DFT results

When a (100) slab of sodium silver chloride Na2AgCl3 (Immm, #71) (7.9 Å thick) is calculated with HSE06 hybrid DFT, the E_vac − E_CBM is 2.80 eV.